Simulation summary

When CdO [Fm-3m] is calculated with HSE06, the calculated Eg^dir is 2.27 eV, the calculated density is 8.18 g/cc and the E_hull (compound itself excluded from the hull) is -302 meV atom⁻¹. As measured, it has a smallest direct gap of 2.22 eV (polycrystal, optical, degenerate n-type, annealed at 800 C, Burstein-shifted, photocurrent spectroscopy) and a density of 8.2386 g/cm³ (monteponite, X-ray).

When alpha-Fe2O3 [R-3c] is calculated with r²SCAN, the net magnetic moment μ is 0.00 μB/atom. When it is measured, the saturation moment per atom is 0.002 μB (α (hematite), in a saturating field, along perpendicular to [111], weak ferromagnetic moment of canted antiferromagnet).

When TiAl3-type VPt3(001) is calculated with r²SCAN, the work function φ is 4.87 eV.

We ran HSE06 on Fe8O9 [P1] and found that its largest site-resolved magnetic moment is 3.93 μ_B and its μ_0M_s is 0.00 T.

We ran r²SCAN on LaMg2Bi2 [P-3m1] and found that its net magnetic moment μ is 0.00 μB/atom.

We ran r²SCAN on ZrCuSn [Pnma] and found that its calculated density is 8.12 g/cc, its E_hull (compound itself excluded from the hull) is -28 meV atom⁻¹, its cohesion energy is 4.71 eV/atom and its DOS at EF is 0.38 per eV per atom.

When RbGeICl2 [Cm] is calculated with r²SCAN+rVV10, the shear elastic modulus is 7 GPa and the modulus of elasticity in tension is 19 GPa.

When Cs4SiS4(100) [P4_2/nmc] is calculated with r²SCAN, the surface energy is 0.18 J m-2.